DFT results

crystal, symmetry, case, method, remark, electron affinity (EA) [eV]
hexagonal ordered InTe₀.₅Se₀.₅, P6₃mc, "ultrathin sheet, 2 layers thick", vdW-DF2, doubtful, 5.79
triclinic KC₂N₅H₄O₆, P1, "ultrathin sheet, 2 layers thick", SCAN+rVV10, doubtful, 3.69
(100)-oriented tetragonal Cs₂TeCl₄Br₂ surface, I4/mmm, slab thickness = 3.8 Å, PBEsol, -, 3.53
Ge4SeSTe2, -, sheet, HSE12, doubtful, 3.33
(001)-oriented monoclinic RbCuTe₃ surface, C2/c, slab thickness = 3.8 Å, optB88-vdW, -, 4.03
ScBr₃, -, "substitutional selenium on the bromine site (SeBr) in a sheet, Se doping level: 16.7%", HSE06, -, 5.64
(11-20)-oriented rhombohedral SrCaNF surface, R3m, slab thickness = 10.8 Å, optB86b-vdW, -, 2.14
(101)-oriented scheelite-type ScVO₄ surface, -, slab thickness = 13.2 Å, PBEsol, -, 4.05
Mg2CdZnS4, Cm, "(010) surface, 8.0 Å film", PBEsol, -, 3.66
(100)-oriented tetragonal BaMgBi₂ surface, P4/nmm, slab thickness = 4.7 Å, r2SCAN, -, 2.85
(010)-oriented orthorhombic Mn₂GeO₄ surface, Pbam, slab thickness = 9.3 Å, r2SCAN+rVV10, not the ground state, 3.71
monoclinic TlCl₂Br, Cm, "ultrathin sheet, 2 layers thick", HSE06+D3, doubtful, 5.11
(0001)-oriented hexagonal RbMo₃Se₃ surface, P6₃/m, slab thickness = 8.9 Å, PBEsol, -, 4.18
(010)-oriented monoclinic Cu₂CdGeSTe₃ surface, Cm, slab thickness = 8.4 Å, HSE06, -, 3.99
MnPt3O8, -, "neutral Pt vacancy in a sheet, 36-atom cell", EV93, not the ground state, 6.67
(110)-oriented cubic SrAgBi surface, F-43m, slab thickness = 12.5 Å, TM, -, 3.44